Simulation summary

crystal; space group; case; functional; shortest N-Al interatomic distance [Å]; shortest N-V interatomic distance [Å]; distance from N to the nearest occupied ideal Al lattice site [Å]; distance from N to the nearest V vacancy [Å]
V2AlC (vanadium aluminum carbide); P63/mmc; one N atom captured by the V monovacancy, N coordinated by 3 Al and 2 V; r2SCAN meta-GGA; 1.88; 2.00; 1.62; 3.5